According to DD-PBE0 on HSE06 geometries, the B_C-Be_Si associate in 4H-SiC (space group P6_3mc) (4H polytype, charge 0, spin 1/2, on the hexagonal site of Si and the quasi-cubic site of C, about Cs symmetry, nucleus: Be with 3 C at 1.77 to 1.82 Å, part of the defect, 2.44 Å from the atom with the most spin) (remark: this charge is never the stable one; probably depends on the cell's size) has an isotropic ⁹Be hyperfine coupling a of 1.46 MHz, an axial ⁹Be hyperfine coupling b (A∥ = a + 2b) of -0.60 MHz, a quadrupole coupling eQVzz/h of ⁹Be of 2.04 MHz and a net spin on the atom (in its Voronoi cell) of 0.014 electrons. According to r2SCAN on HSE06 geometries, Be on C's site next to Mg on C's site in C (space group Fd-3m) (charge +1, spin 1/2, about Cs symmetry, nucleus: Be with 6 C at 1.64 to 1.88 Å and 1 Mg at 1.91 Å, part of the defect, 3.51 Å from the atom with the most spin) has an isotropic ⁹Be hyperfine coupling a of 0.28 MHz, an axial ⁹Be hyperfine coupling b (A∥ = a + 2b) of 0.32 MHz, a quadrupole coupling eQVzz/h of ⁹Be of 1.62 MHz and a net spin on the atom (in its Voronoi cell) of 0.001 electrons.